At the GW (G0W0 from r2SCAN) level, ordered CdS0.2Te0.8 (space group R3m, #160) shows a calculated band gap of 1.20 eV.

At the hybrid DFT (HSE06) level, Mn4Pt3Ni (space group P4/mmm) shows a calculated band gap of 0.00 eV.